DFT results

interstitial Cl in amorphous InGaZnO4, mean over sites by HISS + transition-state theory with r2SCAN prefactors (remark: a learned potential made the glass; not checked against measurements; a lower hop is often missed; one hop doesn't show how mobile it is) → log10 of the lowest-barrier Cl jump rate, s⁻¹, charge state -1, T = 100 °C -4.5, log10 of the lowest-barrier Cl jump rate, s⁻¹, charge state -1, T = 250 °C 0.5, log10 of the lowest-barrier Cl jump rate, s⁻¹, charge state -1, T = 400 °C 3.2